Compound, System, Functional, Result
gaseous HfEt(NMe2)3, name: tris(dimethylamido)(ethyl)hafnium, ωB97M-V without VV10//ωB97X-D3(BJ), net dipole moment 1.36 D
pair of neutral Sn and W atoms in vacuum, "sign convention: + for a positive W end, state: lowest found", scalar-relativistic r²SCAN, dipole moment function μ(R) at R = 0.4 Å 0.57 D; dipole moment function μ(R) at R = 0.45 Å 2.80 D; dipole moment function μ(R) at R = 0.5 Å 1.40 D; dipole moment function μ(R) at R = 0.6 Å 4.97 D; dipole moment function μ(R) at R = 0.7 Å 5.16 D; dipole moment function μ(R) at R = 0.8 Å 5.14 D
gaseous MoBr2(CO)4, name: dibromotetracarbonylmolybdenum, ωB97M-V without VV10//ωB97X-D3(BJ), net dipole moment 0.00 D
gaseous WCl5(AsH3), name: (arsine)pentachlorotungsten, ωB97M-V without VV10//ωB97X-D3(BJ), net dipole moment 4.64 D
gaseous BBr2OCH3, -, ωB97X-D3(BJ), net dipole moment 2.57 D
gaseous [InF]2, -, PBE0-D3(BJ), "magnitude of the dipole moment 0.01 D; E(HOMO) -6.69 eV; calculated H-L gap 5.27 eV; ZPE correction to the electronic energy 8.7 kJ/mol; molar entropy under standard conditions of pressure, 298 K 336 J/(mol K); strongest IR band position (harmonic) 353 cm-1"
gaseous CH2CHNCH2, -, PBE0-D3(BJ), molecular dipole 1.48 D; HOMO energy (E_HOMO) -7.36 eV; calculated H-L gap 6.05 eV; zero-point correction 192.6 kJ/mol; molar entropy in the standard state at 298 K 279 J/(mol K)
gaseous Ti(SiMe3)Cl3, name: trichloro(trimethylsilyl)titanium, ωB97M-V without VV10//ωB97X-D3(BJ), net dipole moment 1.98 D
gaseous cyclo[C(CH3)(SiCl3)CHCHCHCH], -, PBE0-D3(BJ), molecular dipole 2.07 D; HOMO energy (E_HOMO) -6.84 eV; calculated H-L gap 5.60 eV; zero-point correction 309.0 kJ/mol; molar entropy in the standard state at 298 K 436 J/(mol K)
pair of neutral He and I atoms in vacuum, "sign convention: + for a positive I end, state: lowest found", scalar-relativistic r²SCAN, dipole moment function μ(R) at R = 1.4 Å -2.08 D; dipole moment function μ(R) at R = 1.5 Å -1.81 D; dipole moment function μ(R) at R = 1.6 Å -1.56 D; dipole moment function μ(R) at R = 1.8 Å -1.14 D; dipole moment function μ(R) at R = 2 Å -0.81 D; dipole moment function μ(R) at R = 2.2 Å -0.56 D
gaseous SbH2(SH), -, PBE0-D3(BJ), "magnitude of the dipole moment 1.51 D; E(HOMO) -7.33 eV; calculated H-L gap 5.99 eV; ZPE correction to the electronic energy 59.6 kJ/mol; molar entropy under standard conditions of pressure, 298 K 293 J/(mol K); strongest IR band position (harmonic) 1957 cm-1"
gaseous Nb(NtBu)I3, -, PBE0-D3(BJ), "magnitude of the dipole moment 2.90 D; E(HOMO) -7.45 eV; calculated H-L gap 4.55 eV; ZPE correction to the electronic energy 338.2 kJ/mol; molar entropy under standard conditions of pressure, 298 K 518 J/(mol K); strongest IR band position (harmonic) 1303 cm-1"
gaseous SiCl(OH)2, name: chlorodihydroxosilicon, ωB97M-V without VV10//ωB97X-D3(BJ), net dipole moment 1.13 D
gaseous [GaMe2Et]2, -, PBE0-D3(BJ), "magnitude of the dipole moment 0.14 D; E(HOMO) -7.02 eV; calculated H-L gap 6.67 eV; ZPE correction to the electronic energy 721.2 kJ/mol; molar entropy under standard conditions of pressure, 298 K 590 J/(mol K); strongest IR band position (harmonic) 635 cm-1"
pair of neutral Ga and Sn atoms in vacuum, "sign convention: + for a positive Sn end, state: lowest found", scalar-relativistic r²SCAN, dipole moment function μ(R) at R = 2.2 Å -0.05 D; dipole moment function μ(R) at R = 2.4 Å -0.32 D
pair of neutral Ir and Pt atoms in vacuum, "sign convention: + for a positive Pt end, state: lowest found", scalar-relativistic r²SCAN, dipole moment function μ(R) at R = 1 Å -0.65 D; dipole moment function μ(R) at R = 1.1 Å -0.57 D; dipole moment function μ(R) at R = 1.2 Å 0.25 D; dipole moment function μ(R) at R = 1.3 Å -0.46 D; dipole moment function μ(R) at R = 1.4 Å -0.29 D; dipole moment function μ(R) at R = 1.5 Å 0.23 D